DFT results

With PBEsol on HSE06 geometries, we obtain for a zinc atom occupying a gallium lattice site next to an aluminum atom occupying a gallium lattice site (Zn_Ga–Al_Ga) in alpha-GaN (charge 0, spin 1/2, about C1 symmetry, nucleus: Ga with 4 N at 1.95 Å, 5.04 Å from the atom with the most spin) (remark: the sign means little, as η is near 1) a ⁶⁹Ga nuclear quadrupole coupling eQV_zz/h of 1.65 MHz.
With HSE06, we obtain for a calcium atom occupying a gallium lattice site next to a beryllium atom occupying a gallium lattice site (Ca_Ga–Be_Ga) in monoclinic Ga2O3 (charge -1, spin 1/2, on the Ga site with 4 O at a mean 1.84 Å and the Ga site with 6 O at a mean 2.00 Å, about C1 symmetry, nucleus: Ga with 6 O at 1.92 to 2.06 Å, 2.06 Å from the atom with the most spin) a ⁶⁹Ga nuclear quadrupole coupling eQV_zz/h of 17.6 MHz, a nuclear quadrupole coupling asymmetry η of 0.79, a Voronoi spin population of the atom of -0.005 electrons, an integrated s spin density inside the atomic PAW sphere of -0.003 electrons, a net p-electron spin within the atom's projector augmented-wave sphere of -0.005 electrons and an integrated d spin density inside the atomic PAW sphere of 0.001 electrons.